Compound  Symmetry  Theory  Result
MnFeCo14  Cmmm  r²SCAN  magnetisation 2.16 T; spin polarisation at Fermi level -64 %
FrUF6  R-3  r²SCAN+U  magnetisation 0.072 T
MgRhGa  I4mm  r²SCAN  magnetisation 0.065 T; spin polarisation at Fermi level 19 %
SrFeTeO6  P-31c  r²SCAN+U  magnetisation 0.38 T
LiNb2O4  Pnnm  r²SCAN  magnetisation 0.032 T; spin polarisation at Fermi level -45 %
KReBr6  C2/c  r²SCAN+rVV10  magnetisation 0.096 T; spin polarisation at Fermi level 100 %
CeRhGe  Pnma  r²SCAN  magnetisation 0.19 T; spin polarisation at Fermi level 62 %
K3LiPu2Se6  C2/m  r²SCAN+rVV10  magnetisation 0.27 T
Ce4Pd10In21  C2/m  r²SCAN  magnetisation 0.033 T; spin polarisation at Fermi level 5 %
Sr  R-3m  r²SCAN  magnetisation 0.016 T; spin polarisation at Fermi level -34 %
CsCeGeSe4  P21  r²SCAN+rVV10  magnetisation 0.053 T
VCr7  I4/mmm  r²SCAN  magnetisation 0.020 T; spin polarisation at Fermi level -43 %
CePu2Br6  C2/m  r²SCAN+rVV10  magnetisation 0.56 T; spin polarisation at Fermi level 100 %
BiMnOsO6  P42nm  r²SCAN+U  magnetisation 0.10 T; spin polarisation at Fermi level 97 %
CaHgUBr6  P-31c  r²SCAN+rVV10  magnetisation 0.063 T
Zn2RhF8  C2/m  r²SCAN  magnetisation 0.089 T
Ni2Ti3V(PO4)6  P1  r²SCAN+U  magnetisation 0.081 T
NaAu2O4  I41/a  r²SCAN  magnetisation 0.12 T; spin polarisation at Fermi level -100 %
WCo3  I4/mmm  r²SCAN  magnetisation 0.55 T; spin polarisation at Fermi level -29 %
Gd5Ru19P12  P-62m  r²SCAN  magnetisation 0.15 T; spin polarisation at Fermi level 4 %
Ir2CoGa  Fm-3m  r²SCAN  magnetisation 0.57 T; spin polarisation at Fermi level -65 %
Ba12MgAu6  Im-3  r²SCAN  magnetisation 0.011 T; spin polarisation at Fermi level 9 %
SrEu2PdO5  P4/mbm  r²SCAN  magnetisation 1.11 T
RbSn2VBr8  P-1  r²SCAN+U+rVV10  magnetisation 0.060 T